DFT results

1. gaseous W(O)Me⁺, triplet, cation of: methyloxotungsten: ωB97X-D3(BJ) interatomic distance d(W-O) 1.640 Å, interatomic distance d(W-C) 2.062 Å, C–W–O angle 103 degrees
2. gaseous WOCl3, name: trichlorooxotungsten: ωB97X-D3(BJ) interatomic distance d(W-O) 1.672 Å, shortest centre–ligand W–Cl bond distance 2.254 Å, longest centre–ligand distance r_max(W–Cl) 2.259 Å, Cl-W-Cl bond angle (min.) 97 degrees, ∠(Cl–W–Cl)_max 112 degrees, Cl-W-O bond angle (min.) 108 degrees
3. gaseous WO(NH2)2, name: diamidooxotungsten: ωB97X-D3(BJ) interatomic distance d(W-O) 1.679 Å, r(W-N) (center to ligand) 1.930 Å, angle N-W-N 131 degrees, N–W–O angle 115 degrees
4. gaseous WOCl4(AsH3): PBE0-D3(BJ) coordination bond length W-O, central atom to ligand 1.668 Å, coordination bond length W-Cl, central atom to ligand 2.300 Å, coordination bond length W-As, central atom to ligand 3.007 Å, IAO atomic charge at the W center 1.49 e, Bader charge of the central W atom 2.66 e
5. gaseous WOCl3⁺, singlet, cation of: trichlorooxotungsten: ωB97X-D3(BJ) interatomic distance d(W-O) 1.654 Å, r(W-Cl) (center to ligand) 2.179 Å, Cl-W-Cl bond angle (min.) 111 degrees, ∠(Cl–W–Cl)_max 112 degrees, Cl–W–O angle 107 degrees
6. second intermediate of W-O bond breaking in the aqueous etching of WO₃ by H₃PO₄ (modeled with the WO₂(OH)-OWO₂OH cluster), 3 further explicit waters, etchant at 1 mol/L, a path on which the metal first binds the new group; at this point: with the bond whole and a new group other than water on the metal: B3LYP-D4/C-PCM W–O distance to the leaving group 2.179 Å
7. gaseous W(OMe)3⁺, singlet, cation of: trimethoxotungsten: ωB97X-D3(BJ) r(W-O) (center to ligand) 1.776 Å, angle O-W-O 120 degrees
8. the gas-phase reaction WF6 + SiH3OH → W(OSiH3)F5 + HF, second reactant: a molecular model of a lone silanol, in its smallest model; surface modeled: silica: ωB97X-D3(BJ) d(W–O) of the new bond in the first product 1.82 Å, Mayer bond index for the W-O bond formed in the first product 1.25, Hirshfeld partial charge on the W atom of the first product 0.96 e, r(H–F) for the bond formed in the second product 0.93 Å, second-product Mayer bond order for the newly created H–F bond 0.97
9. gaseous W(O)H4: PBE0-D3(BJ) coordination bond length W-O, central atom to ligand 1.665 Å, r_min(W–H), centre to ligand 1.679 Å, maximum centre–ligand W–H bond distance 1.764 Å, IAO atomic charge at the W center 1.16 e, Bader charge of the central W atom 2.09 e
10. gaseous WO2I2, name: diiododioxotungsten: ωB97X-D3(BJ) r(W-O) (center to ligand) 1.688 Å, r(W-I) (center to ligand) 2.577 Å, angle I-W-I 113 degrees, I–W–O angle 109 degrees, angle O-W-O 107 degrees
11. first intermediate in the aqueous cleavage of the W-O bond of WO2(OH)-OWO2OH (a cluster model of WO3) by two HF, 3 further explicit waters, etchant at 1 mol/L, its parts already together, a path on which the metal first binds the new group; at this point: with the bond whole and a new group other than water on the metal: B3LYP-D4/C-PCM W–O distance to the leaving group 1.955 Å, W-F bond length (entering group) 1.922 Å, ∠(new ligand–central atom–leaving group) 153 degrees
12. intermediate (INT) along the aqueous-phase pathway for W–O bond breaking by the H₂PO₄⁻ anion in the WO₂(OH)-OWO₂OH cluster model of WO₃, 3 further explicit waters, etchant at 1 mol/L, a path on which the metal first binds the new group; at this point: with the bond whole and a new group other than water on the metal: B3LYP-D4/C-PCM W–O distance to the leaving group 2.124 Å
13. gaseous WOCl3⁻, triplet, anion of: trichlorooxotungsten: ωB97X-D3(BJ) interatomic distance d(W-O) 1.700 Å, shortest centre–ligand W–Cl bond distance 2.351 Å, longest centre–ligand distance r_max(W–Cl) 2.383 Å, Cl-W-Cl bond angle (min.) 95 degrees, ∠(Cl–W–Cl)_max 124 degrees, Cl-W-O bond angle (min.) 111 degrees
14. third transition state in the aqueous cleavage of the W-O bond of WO2(OH)-OWO2OH (a cluster model of WO3) by HF with H3O⁺, 3 further explicit waters, etchant at 1 mol/L, its parts already together, a path on which the metal first binds the new group; at this point: W-O breaks: B3LYP-D4/C-PCM W–O distance to the leaving group 3.169 Å, magnitude of the imaginary vibrational frequency 49 1/cm
15. gaseous WOS⁻, quartet, anion of: oxosulfidotungsten: ωB97X-D3(BJ) interatomic distance d(W-O) 1.732 Å, interatomic distance d(W-S) 2.212 Å, O–W–S angle 133 degrees
16. gaseous W(OH)⁻, quintet, anion of: hydroxotungsten: ωB97X-D3(BJ) interatomic distance d(W-O) 1.971 Å